Cl-covered Si(001)-2×1, reaction SiH4(g) + Cl* → H* + SiH3Cl(g) (exchange with a surface group; the two bonds swap partners) at a surface Si atom, 2.36 nm² cell
functional: ωB97M-V//r2SCAN+rVV10 with a CCSD(T) cluster correction
remark: not checked against measurements; includes a rearrangement after desorption
overall barrier (largest rise from any state to a later one, desorption included): 1.72 eV

non-crystalline Si3N4 with 4.3 surface NH2 and 4.3 surface NH per square nanometer, reaction N-H* + Ru(EtCp)2 → N-Ru(EtCp)* + EtCpH (Ru(EtCp)2 = bis(ethylcyclopentadienyl)ruthenium) at a full inhibitor layer of butanoic acid (bound by nPrCOOH + NH2* → C4H7O2* + NH3; 4.3 per nm²), less one molecule per cell,, 1.16 nm² cell
functional: r2SCAN+rVV10
remark: an unconfirmed saddle; one patch of a glass that a learned potential made; the slab has a lower form
Bader charge of the reacting N atom at the transition state: -1.66 e
Bader charge of the reacting H atom at the transition state: 0.31 e
Bader charge of the reacting Ru atom at the transition state: 0.85 e
Bader charge of the reacting C atom at the transition state: -0.26 e

AlN(10-10) (initially clean) + 9.7 HF(ads) per nm², removal of one surface atom as NH3(g), 0.93 nm² cell
functional: RPBE//r2SCAN+rVV10
remark: not checked against measurements; a rebuilt layer, which a real surface needn't reach; an upper bound
removal energy (at the easiest site found, with any ligands taken from the surface): 0.95 eV

a free-standing (110) film of 8 cation layers cut from polar orthorhombic (Pca21) Hf0.5Zr0.5O2, polar axis c, Hf and Zr in alternate planes, at -3% biaxial strain, bare
functional: r2SCAN+rVV10
remark: not checked against measurements; it may have no barrier to the lower form; only metastable
mean bond length of O bound to 2 cations (at the surface): 2.01 Å
mean Bader charge of O bound to 2 cations (at the surface): -1.27 e
mean bond length of O bound to 3 cations (at the surface): 2.08 Å
mean Bader charge of O bound to 3 cations (at the surface): -1.30 e

OH-terminated α-quartz SiO2(0001) (9.7 geminal silanols/nm²), etch step (*O)2Si(OH)2 + HF(g) + H2O(g) → (*O)SiF(OH)2 + *OH + H2O(g) (HF breaking the Si-O back bond, with H2O as the proton's relay), 1.44 nm² cell
functional: r2SCAN+rVV10
remark: not checked against measurements; a better way to the gas may need less
desorption energy of the gaseous product: 0.68 eV

one Pb atom on a free-standing trigonal-prismatic (1H) WSe2 monolayer missing one Se atom from its upper face
functional: rev-vdW-DF2 on r2SCAN+rVV10 geometries
remark: the same calculation in r2SCAN+rVV10 missed its lab check
binding energy (at its deepest site, against the free atom, positive if bound): 2.91 eV
energy relative to the free atom (at the transition state for passing through): 4.07 eV
energy relative to an adatom on the pristine sheet (at its deepest site): -1.97 eV
energy relative to an adatom on the pristine sheet (at the transition state for passing through): 5.01 eV

bare (101) surface of anatase TiO2, ordered monolayer of the amine C6H7N (R-NH2 → RNH2*, R = phenyl), 3.45 molecules per nm², 2 per cell
functional: rev-vdW-DF2
remark: this kind of calculation missed its lab check; such tilts were far too large
mean tilt of the tails from the surface normal: 50 degrees

aqueous ligand substitution [SiO(OH)3]⁻ + C3H4O4 → [Si(C3H2O4)(OH)3]⁻ + H2O, ligand, in any protonation state: malonate
functional: ωB97M-V/SMD//B3LYP-D4 with 12 explicit outer waters plus a DLPNO-CCSD(T) correction found without them
remark: not checked against measurements, and ωB97M-V/SMD's mean absolute error on binding constants is 1.8 log units
log10 of the equilibrium constant at 25 °C: 2.5

Ti6 cluster on Mo(110), lowest form found, unreacted with the surface
functional: RPBE
remark: the same calculation in r2SCAN+rVV10 missed its lab check
binding energy per atom against isolated adatoms (positive if bound): 0.35 eV
energy to detach one atom as an isolated adatom: 0.43 eV
energy per atom relative to the bulk metal: -0.22 eV
binding energy per atom against free atoms (positive if bound): 5.03 eV
energy to split into adsorbed clusters of 4 and 2 atoms: 0.46 eV
energy to split into adsorbed clusters of 3 and 3 atoms: 0.61 eV

clean (110) surface of tungsten, reaction Hf(MeCp)2Me(OMe) → Hf(MeCp)2(OMe)* + Me* (Hf(MeCp)2Me(OMe) = methoxo(methyl)bis(methylcyclopentadienyl)hafnium) at a full inhibitor layer of trimethoxy(propyl)silane (bound by Si(nPr)(OMe)3 → SiC5H13O2* + CH2O* + ½ H2; 2.0 per nm²), less one molecule per cell,, 1.48 nm² cell, gas at 10 Pa
functional: transition-state theory on rev-vdW-DF2//r2SCAN+rVV10
remark: not checked against measurements; from a constrained structure, not a true saddle; other bonds change too; the product can fall back, so it assumes a further step that takes 1 s; the reference layer relaxed to a lower form; with estimated vibrations
log10 of the net rate per site in s⁻¹, ignoring competing reactions (150 °C): -4.1
log10 of the net rate per site in s⁻¹, ignoring competing reactions (250 °C): -4.8
log10 of the net rate per site in s⁻¹, ignoring competing reactions (350 °C): -6.8

a Ge dangling bond (backed by two Ge and one O) near the interface of Al2O3 on Ge(001), 0.3 Å into the Ge from interface 2, the lower (001) face of Ge against Al2O3, total charge 0, reaction: Ge• + HF → Ge-F + H
functional: RPBE
remark: one path at one site in one model; the released atom ends up bonded, not free; the start was held apart, and is no minimum; a doubtful saddle; no saddle lies above both ends; not checked against measurements
forward barrier: 0.00 eV

gas-phase dissociative electron attachment e⁻ + ZnCl(OiPr) → Zn(OiPr) + Cl⁻
functional: B2GP-PLYP-D3(BJ)//ωB97X-D3(BJ)
remark: not checked against measurements
thermochemical threshold energy at 0 K: 0.91 eV

amorphous In-Ga-Zn-O (In:Ga:Zn = 1:4:1), O vacancy (charge +1; the missing O was bonded to 3 Ga; nearest metals Ga at 1.8 Å, Ga at 2.0 Å, Ga at 2.2 Å, Ga at 3.1 Å and Zn at 3.1 Å)
functional: HSE06 on r2SCAN geometries
remark: not checked against measurements; a learned potential made the glass; it may ionize in a larger cell; this form is never the stable one in HSE06
standard deviation of the whole ESR pattern from In, Ga and H hyperfine splittings: 98.7 mT
standard deviation of the whole ESR pattern from In, Ga and H hyperfine splittings (without the nucleus that adds most): 22.9 mT
participation ratio of the spin (as a share of a cell of about 170 atoms): 0.036

C on Se's site beside a vacancy of Se across the layer in free-standing monolayer 2H-WSe2
functional: r2SCAN+rVV10 + spin-orbit coupling
remark: such values missed their lab check
transition level above valence band (0/-1): 1.22 eV
transition level below conduction band (0/-1): 0.19 eV
transition level relative to the vacuum level (0/-1): -3.87 eV

a free-standing (101) film of 8 cation layers cut from monoclinic (P21/c) HfO2, bare
functional: r2SCAN+rVV10
remark: not checked against measurements
surface stress along the cell's 5.18 Å edge (positive if tensile): 1.57 N/m
surface stress perpendicular to the cell's 5.18 Å edge (positive if tensile): -0.34 N/m
magnitude of the shear surface stress along the cell's 5.18 Å edge: 0.02 N/m

BaAu2 [P6/mmm]
functional: PBEsol + Boltzmann transport with electron-phonon scattering
remark: the same calculation in r2SCAN missed its lab check
phonon-limited resistivity at 295 K (along a): 15.4 μΩ cm
phonon-limited resistivity at 295 K (along c): 30.4 μΩ cm
phonon-limited resistivity at 295 K (from the conductivity's mean over directions): 18.4 μΩ cm
electron mean free path at 295 K, as ρλ over the phonon-limited resistivity: 12.2 nm

4H-SiC [P6_3mc], substitutional Mn impurity at the Si site (Mn_{Si}), on the hexagonal site of Si, net spin 2 μB at charge +1 and 3 μB at charge 0
functional: DD-r2SCAN
transition level above valence band (+1/0): 1.18 eV
transition level below conduction band (+1/0): 2.32 eV

N on O's site in amorphous Ga-Zn oxide (Ga:Zn = 2:1), at an O site originally bonded to Ga at 1.83 Å, Ga at 1.94 Å, Zn at 2.09 Å
functional: HSE06 (relaxed in HSE06)
remark: a learned potential made the glass; not checked against measurements, and a related check on crystals missed; one site in one model
transition level below conduction band (0/-1): 1.42 eV
transition level above valence band (0/-1): 1.91 eV

amorphous In-Ga-Zn-O (In:Ga:Zn = 3:2:1), In atom (bonded to 5 O at 2.05 to 2.29 Å), defect-free, quenched sample 1
functional: HSE06 on r2SCAN geometries
remark: such values missed their lab check, which had only other elements; a learned potential made the glass
quadrupole coupling C_Q of ¹¹⁵In: 212 MHz

amorphous In-Ga-Zn-O (In:Ga:Zn = 1:1:4), O atom (neighbours Ga at 1.85 Å (which has 4 O), Zn at 2.01 Å (4 O), Zn at 2.01 Å (5 O), Zn at 2.03 Å (4 O)), defect-free, quenched sample 4
functional: HSE06 ΔSCF on r2SCAN geometries
remark: not checked against measurements; a learned potential made the glass
core-level O 1s binding-energy shift (relative to its element's mean in the defect-free film): 0.61 eV

β-MgAgSb [P4/nmm], r2SCAN structure
functional: PBEsol + Boltzmann transport with a constant mean free path
remark: the same calculation in r2SCAN missed its lab check
apparent carrier density from the size of the mean Hall coefficient at 295 K: 1.75 ×10²² cm⁻³
Hall mobility at 295 K per nm of mean free path: 0.745 cm²/(V s)

anatase TiO2 with 1 Sr for Ti and 1 O vacancy in 8 formula units, lowest arrangement found, stress-free, space group P1, the ideal anatase cell's axes a ≤ b
functional: PBEsol on r2SCAN+rVV10 geometries
remark: not checked against measurements; the anatase cell is probably only metastable; the anatase cell is partly reconstructed
mean Born effective charge of Ti along a: 5.70 e
mean Born effective charge of Ti along b: 4.91 e
mean Born effective charge of Ti along c: 5.43 e
mean Born effective charge of Sr along a: 2.45 e
mean Born effective charge of Sr along b: 2.61 e
mean Born effective charge of Sr along c: 2.93 e

Heusler Pd2ScAl [Fm-3m]
functional: DFT-HSE06
remark: not checked against measurements; the lattice has imaginary phonons at 295 K in one or more functionals
Fermi surface area summed over both spins: 32.1 Å⁻²
mean Fermi velocity: 8.31 ×10⁵ m/s
density of states at the Fermi level: 0.393 states/(eV atom)

aqueous half-reaction [MoOF(OH)3]⁻ + H2O + H⁺ + e⁻ ⇌ [MoF(OH)4(H2O)]⁻
functional: r2SCAN-D4/SMD//B3LYP-D4 with 12 explicit outer waters
remark: the method's mean absolute error on like measurements is 0.30 V
standard reduction potential vs SHE: -0.56 V

an O vacancy in amorphous Ga-Zn oxide (Ga:Zn = 1:1), mean over samples
functional: HISS + transition-state theory with r2SCAN prefactors
remark: a learned potential made the glass; not checked against measurements
log10 of the defect's diffusivity in cm²/s (at 100 °C, Fermi level at the conduction band minimum, with trapping at charge 0): -37.5
log10 of the defect's diffusivity in cm²/s (at 200 °C, Fermi level at the conduction band minimum, with trapping at charge 0): -29.6
log10 of the defect's diffusivity in cm²/s (at 300 °C, Fermi level at the conduction band minimum, with trapping at charge 0): -24.5
log10 of the defect's diffusivity in cm²/s (at 400 °C, Fermi level at the conduction band minimum, with trapping at charge 0): -20.9

InMe3 adsorbed on bare α-Al2O3(0001), coverage 0.73 per nm², intact
functional: ωB97M-V//r2SCAN+rVV10
remark: not checked against measurements; at best metastable, as a reacted form is lower in r2SCAN+rVV10
adsorption energy (negative if bound): -1.05 eV

gas-phase reaction cyclo[C(CH2CH3)(SiH3)CHCHCHCH] → cyclo[CH(CH2CH3)CHCHCHCH] + SiH2
functional: optB88-vdW//PBE0-D3(BJ)
remark: the same calculation in ωB97M-V missed its lab check on main-group barriers
activation enthalpy at 298 K (one step): 243.1 kJ/mol

the gas-phase dissociative ionization e⁻ + PdH(acac) → Pd(acac) + H⁺ + 2 e⁻, acac: acetylacetonato
functional: PBE0-D3(BJ)//ωB97X-D3(BJ)
remark: not checked against measurements
thermochemical threshold energy at 0 K: 15.79 eV

layered hexagonal (held flat) GaN with Zn on 25% of the cation sites and Ti on 25% of the cation sites, stress-free, one quasi-random Ga24Zn12Ti12N48 cell
functional: DFT-PBEsol
remark: not checked against measurements
lattice constant a: 3.370 Å
lattice constant c: 4.555 Å

elementary step Rh(cyclo[CH2CHCHCHCHCH])(ads) → Rh(ads) + cyclo[CH2CHCHCHCHCH](ads) on the Rh(111) surface
functional: rev-vdW-DF2
remark: this method puts whole depositions too far uphill
reaction energy (each species adsorbed separately): -0.04 eV

TiAl3 [I4/mmm], interstitial C, most stable site, C next to 4 Al and 2 Ti, C taken from diamond
functional: DFT-r2SCAN
remark: not checked against measurements
solution energy (without zero-point energy): 0.36 eV

Zr2Zn [I4/mmm], r2SCAN structure
functional: DFT-PBEsol
remark: the lattice has imaginary phonons at 295 K in one or more functionals
ballistic conductance per area (across the (001) plane): 0.600 ×10¹⁵ S/m²
ballistic conductance per area (across the (100) plane): 0.796 ×10¹⁵ S/m²
ballistic conductance per area (across the (110) plane): 0.768 ×10¹⁵ S/m²
ballistic conductance per area (across the (101) plane): 0.793 ×10¹⁵ S/m²
ballistic conductance per area (across the (111) plane): 0.765 ×10¹⁵ S/m²